DFT results

* In<sub>3</sub>Au<sub>2</sub>PtY<sub>2</sub>Gd (space group No. 38): r2SCAN enthalpy of formation -0.95 eV/atom
* Mg<sub>2</sub>SiTe<sub>4</sub> (space group No. 62): r2SCAN+rVV10 enthalpy of formation -0.62 eV/atom
* Ga<sub>12</sub>Zn<sub>2</sub>Ag<sub>5</sub> (space group No. 12): r2SCAN enthalpy of formation 0.12 eV/atom
* PbMn(PO4)2 (space group C2/m): r2SCAN+U enthalpy of formation -2.21 eV/atom